Simulation summary

Task: estimate the r2SCAN-D4//ωB97X-D3(BJ) result for the product complex of the gas-phase reaction Ru(cyclo[CHCHCHCHN])(EtCp) + Si(NH2)4 → Ru(cyclo[CHCHCHCHN])(NHSi(NH2)3) + EtCpH (singlet; second reactant: a molecular model of an amino group; surface modeled: silicon nitride; EtCpH: 1-ethylcyclopentadiene) (remark: not checked against measurements).
Answer: enthalpy at 298 K relative to the separated reactants 132.5 kJ/mol

Task: estimate the DFT-r2SCAN result for an O atom (bonded to 3 Ga; 2.68 Å from the defect) at an O vacancy with one H 3.9 Å away (charge +1; as H on metal; the missing O was bonded to 3 Ga; the metals nearest to the vacant site are Ga at 1.8 Å, Ga at 2.1 Å, Ga at 2.4 Å, Ga at 2.9 Å and Ga at 3.2 Å) in amorphous Ga-Zn-O with Ga:Zn = 5:1 (remark: not checked against measurements; a learned potential made the glass; without the cell's charged background, about 0.2 eV higher per unit of positive charge; with the core hole its sign may differ).
Answer: initial-state O 1s binding-energy shift (relative to its element's mean in the defect-free film) 0.37 eV and initial-state O 1s binding-energy shift (relative to the same atom without the defect) -0.03 eV

Task: estimate the transition-state theory with Eckart tunneling on PW6B95-D3(BJ)//ωB97X-D3(BJ) result for the gas-phase formation of CH$_3$B(CH$_3$)PH$_2$ and CH$_4$ from B(CH$_3$)$_3$ and PH$_3$ by protonolysis (remark: the same calculation in ωB97M-V missed its lab check on rates).
Answer: log10 of the rate constant in cm³ molecule⁻¹ s⁻¹ (100 °C, high-pressure limit) -29.9, log10 of the rate constant in cm³ molecule⁻¹ s⁻¹ (200 °C, high-pressure limit) -26.6, log10 of the rate constant in cm³ molecule⁻¹ s⁻¹ (300 °C, high-pressure limit) -24.3 and log10 of the rate constant in cm³ molecule⁻¹ s⁻¹ (400 °C, high-pressure limit) -22.6

Task: estimate the ωB97X-D3(BJ) result for the gas-phase formation of V(NH$_2$NH)Cl$_3$ and HCl from VCl$_4$ and N$_2$H$_4$ by protonolysis.
Answer: V-N distance (new bond in the first product) 1.86 Å, V-N Mayer bond order (new bond in the first product) 1.60, Hirshfeld charge on the V in the first product 0.33 e, H-Cl distance (new bond in the second product) 1.28 Å and H-Cl Mayer bond order (new bond in the second product) 0.99